Ta3W in Immm, dilute Hf solute
functional: DFT (r2SCAN)
enthalpy of solution of Hf: 0.39 eV
enthalpy of solution of Hf at saturation: 0.41 eV
Hf solute misfit volume ΔV: 3.1 Å3
binding energy between a vacancy and a solute Hf atom: 0.24 eV

cubic ZrC, Hf at infinite dilution
functional: DFT (r2SCAN)
enthalpy of solution of Hf: -2.15 eV
enthalpy of solution of Hf at saturation: 0.03 eV
Hf solute misfit volume ΔV: -1.2 Å3

Ta2Nb5Co6 in R-3m, dilute Hf solute
functional: DFT (r2SCAN)
enthalpy of solution of Hf: -0.23 eV
enthalpy of solution of Hf at saturation: 0.37 eV
Hf solute misfit volume ΔV: 2.2 Å3

TaRu7 in P-6m2, dilute Hf solute
functional: DFT (r2SCAN)
enthalpy of solution of Hf: -0.78 eV
enthalpy of solution of Hf at saturation: 0.95 eV
Hf solute misfit volume ΔV: 2.2 Å3